beta-Ta$_2$N by r²SCAN -> average Ta Bader charge 0.93 e, average N Bader charge -1.86 e